Within rVV10, the Rb<sub>2</sub>CdSnCl<sub>6</sub> (10-10) surface (space group R-3, no. 148) (6.6 Å film) is found to have a surface energy of 0.26 J/m^2.
Within r²SCAN, the Ba<sub>2</sub>AuCuAs<sub>2</sub> (11-20) surface (space group P-6m2, no. 187) (6.6 Å film) is found to have a surface energy of 0.73 J/m^2.
The (010) surface of C54 TiGe2 (space group Fddd) (10.7 Å film) was studied in MACE-MPA-0 (machine-learned potential), where its surface energy equals 1.36 J/m^2.
The (10-10) surface of TiCoGe (space group P63mc) (13.7 Å film) was studied in PET-OMat-S (machine-learned potential), where its surface energy equals 2.14 J/m^2.